Computed values

| Crystal | Symmetry | System | Method | Remark | Result | experiment |
|---|---|---|---|---|---|---|
| MgPd₂Ga | Fm3̄m | neutral palladium-on-magnesium antisite defect (PdMg), 32 atoms per supercell, pure elements as reference | GGA-PBEsol | - | E_form 0.78 eV | - |
| NbWMo₂Se₈ | Cm | neutral tungsten-on-molybdenum antisite defect (WMo) (site 2 of 2), 24 atoms per supercell, pure elements as reference | HSE | doubtful: it includes the strain energy of another functional's geometry | E_form 0.37 eV | - |
| La₃Cu₄Al₄ | I4̄2m | gold-for-copper substitution (AuCu), substituted fraction x = 1/12 | SOGGA | - | density of electronic states g(E) within roughly 0.4 eV on either side of the Fermi level 0.580 states/eV per atom | - |
| Ti4Ag3 | I4/mmm | (110) surface, 10.2 Å film | BEEF-vdW | - | E_vac − EF 4.02 eV | - |
| Hf₄Ti₂PdSb | Pm | - | GGA-PBEsol | - | density of electronic states g(E) within roughly 0.4 eV on either side of the Fermi level 1.009 states/eV per atom; Voigt–Reuss–Hill shear modulus 58.56 GPa; Hill Young's modulus EH 152.7 GPa; highest Γ-point phonon frequency of the simulation cell 293.6 cm⁻¹; mixing enthalpy with respect to Pm3̄ Ti₆PdSb and Pm3̄ Hf₆PdSb 17.98 meV atom⁻¹; Poisson's ratio (Voigt–Reuss–Hill average) 0.303 | - |
| YMn₄Si₂ | Cmmm | - | optB88-vdW | doubtful: it includes the strain energy of another functional's geometry | formation energy per atom -0.47 eV atom⁻¹ | - |
| TaNbSi₃C₅ | P3m1 | neutral interstitial lithium (Liᵢ), 40 atoms per supercell | HSE03 | - | density of electronic states g(E) within roughly 0.4 eV on either side of the Fermi level 0.254 states/eV per atom | - |
| La₅NS₄ | R3̄m | - | GGA-PBEsol | - | density of electronic states g(E) within roughly 0.2 eV on either side of the Fermi level 0.476 states/eV per atom; Voigt–Reuss–Hill shear modulus 45.85 GPa; Hill Young's modulus EH 118.7 GPa; elastic stiffness constant C11 148.4 GPa; elastic stiffness constant C12 58.38 GPa; elastic stiffness constant C13 78.31 GPa | - |
| Ca₂Zn₃Al(101̄0) surface | P6₃/mmc | slab thickness = 14.5 Å | GGA-PBEsol | - | E_vac − EF 2.88 eV | - |
| InGa₄As₅ | Cm | neutral arsenic vacancy defect (VAs) (site 3 of 5), 30 atoms per supercell | r²SCAN | doubtful | total spin magnetic moment of the cell 0.334 μB; largest single-site spin moment (m_max) 0.044 μB | - |
| PdAs₂O₆ | P3̄1m | - | r²SCAN | - | calculated VBM–CBM gap 0.00 eV | - |
| Zr₅Se₂S₂ | C2/m | - | r²SCAN | - | calculated VBM–CBM gap 0.00 eV | - |
| TaAuAl(001) surface | P4/nmm | slab thickness = 8.7 Å | DFT-LDA | - | calculated VBM–CBM gap 0.00 eV | - |
| ZrI₂Cl | Amm2 | neutral iodine-on-chlorine antisite defect (ICl), 32 atoms per supercell | DFT-LDA | - | calculated maximum gap around the Fermi energy 0.571 eV; calculated highest occupied to lowest unoccupied eigenvalue gap 0.000 eV | - |
| Sc2HfPd9 | P4/mmm | neutral Pd vacancy (site 3 of 4), 24-atom cell | r²SCAN | - | density of electronic states g(E) within roughly 0.4 eV on either side of the Fermi level 0.398 states/eV per atom | - |
| Cu2GeS3 | Imm2 | Se substituting for S (next to 3 Cu and 1 Ge), 1 in 15 | GGA-PBEsol | - | substitutional energy 0.38 eV | - |
| Fe₃Co₇Pd₂ | Pmmm | neutral interstitial hydrogen (Hᵢ), 36 atoms per supercell, pure elements as reference | HSE | doubtful: it includes the strain energy of another functional's geometry | E_form 0.09 eV | - |
| VIn₇Se₈ | Cm | long dopant–dopant distance | r2SCAN0 | doubtful: it includes the strain energy of another functional's geometry | pairwise interaction energy ΔE_int (positive = repulsive) -0.046 eV | - |
| Mg2GeO4 | Fd-3m | Cu substituting for Ge, 25% Cu | HSE | - | calculated maximum gap around the Fermi energy 2.908 eV; calculated highest occupied to lowest unoccupied eigenvalue gap 1.399 eV; total spin magnetic moment of the cell 3 μB; largest single-site spin moment (m_max) 1.143 μB | Mg2GeO4 (spinel, Fd-3m): optical gap = 5.1 eV (film, spectroscopic ellipsometry) |
| Ca₂Pd₆Si(0001) surface | R3̄m | slab thickness = 20.2 Å | GGA-PBEsol | - | mean nearest-neighbour (NN) spacing 2.440 Å; distance between the top and bottom atomic planes of the slab 17.83 Å; minimum atomic pair distance r_min 2.267 Å | - |
| La₆Rh₂CoPt | R3 | neutral interstitial hydrogen (Hᵢ), 30 atoms per supercell | HSE | - | density of electronic states g(E) within roughly 0.4 eV on either side of the Fermi level 0.549 states/eV per atom | - |
| Ti₂CrIr(110) surface | Fm3̄m | slab thickness = 6.4 Å | PET-OMat-S (machine-learned potential) | - | surface energy per unit area 2.26 J m-2 | - |
| Hf₃TiS₄Se₄ | - | yttrium-for-hafnium substitution (YHf) (site 2 of 3) in a sheet, substituted fraction x = 1/9 | HSE | - | calculated maximum gap around the Fermi energy 1.077 eV; calculated highest occupied to lowest unoccupied eigenvalue gap 0.000 eV | - |
| InAl₃P₂As₂ | P4̄m2 | neutral arsenic-on-phosphorus antisite defect (AsP), 32 atoms per supercell, pure elements as reference | PET-OMat-S (machine-learned potential) | - | E_form 0.24 eV | - |